| compound | space group | method | result |
|---|---|---|---|
| Ti2V2In | I4/mmm | r2SCAN | L* (CIELAB colour) 78; a* coordinate in CIELAB color space 1; CIELAB b* (+ yellow, − blue) -1; CIELAB chroma C* 2 |
| Zr2AuZn2 | P4/mbm | r2SCAN | reflectivity (450 nm) 50 %; reflectivity (550 nm) 53 %; reflectivity (633 nm) 53 %; reflectivity (650 nm) 53 % |
| Mn2(CO3)3 | P1 | HSE06 | highest Mn on-site moment magnitude within atom-centered spheres 3.39 μ_B |
| Yb3Co2H12 | P-3m1 | r2SCAN | reflectivity (450 nm) 17 %; reflectivity (550 nm) 13 %; reflectivity (633 nm) 10 %; reflectivity (650 nm) 9 % |
| Y2Rh3Cu | R-3m | r2SCAN | Drude plasma frequency 4.02 eV; vF,rms 3.76 ×10⁵ m/s; ρλ 12.2 ×10⁻¹⁶ Ω m²; ħω_p,min 4.00 eV; maximum Drude plasma frequency 4.07 eV; ρ × λ (best axis) 12.2 ×10⁻¹⁶ Ω m² |
| Hf4GeC2 | Cmcm | r2SCAN | band center ε_2p − EF of occupied C states -3.36 eV |
| CsYFe2Cl8 | P-1 | r²SCAN+U+rVV10 | ΔE_hull 76 meV atom⁻¹; ρ 3.11 g/cm^3 |
| MoMn2B4 | Immm | r2SCAN | nearest-neighbour spacing d(B–B) 1.78 Å; minimum manganese–boron bond distance d_min 2.14 Å; minimum molybdenum–boron bond distance d_min 2.34 Å |